formula	symmetry	case	theory	calculated width of the largest electronic gap close to E_F [eV]	calculated E_gap (HOMO-LUMO) [eV]
SnSiC2	I-42d, No. 122	Ga at the Sn position (Ga_Sn), 1 out of 8	DFT (PBE)	1.381	0.000